## clathrate-I silicon(211) surface, half a plane of Si termination above Si, Si, 3 Si and 2 Si, from the bulk band edges
DFT-r2SCAN results
E_vac − E_CBM: 4.1 eV
experimental value: Si (Fd-3m): electron affinity = 4.15 eV (approximate)

## triclinic C7H7NO5U(001) surface in P-1, #2, 2 H termination above H, from the bulk band edges
DFT-HSE06 results
E_vac − E_CBM: 2.7 eV

## rhombohedral Mn3ZnO7(10-14) surface in R-3, #148, half a plane of O termination above O, half a plane of Zn, Mn, half a plane of O and Mn, from the bulk band edges
DFT-HSE06 results
E_vac − E_CBM: 4.5 eV

## tetragonal MnZn3Se4(110) surface in I-42m, #121, ZnMnSe2 termination above Zn2Se2, from the bulk band edges
DFT-HSE06 results
E_vac − E_CBM: 3.7 eV

## TiSi2-type Al2Ru(001) surface, Al2Ru termination above Al2Ru, from the bulk band edges
DFT-r2SCAN results
E_vac − E_CBM: 3.9 eV

## Ag2ZnSiO4 in Pc, (010) surface, ending in O over AgZnO, from the bulk band edges
DFT-HSE06 results
E_vac − E_CBM: 4.7 eV

## hexagonal sodium peroxide(11-20) surface in P-62m, #189, Na termination above 2 Na and 6 O, from the bulk band edges
DFT-HSE06 results
E_vac − E_CBM: -1.0 eV

## monoclinic LaSiP3(001) surface in P2_1/c, #14, P termination above Si, from the bulk band edges
DFT-r2SCAN results
E_vac − E_CBM: 4.1 eV